Calculated properties

formula	space group	theory	remark	highest zone-center phonon frequency [cm⁻¹]
ZnCoMn2C	P4/mmm	PET-OMat-S (machine-learned potential)	without LO-TO splitting	664
SnSc2ZnO6	R3	DFT (PBEsol)	without LO-TO splitting	632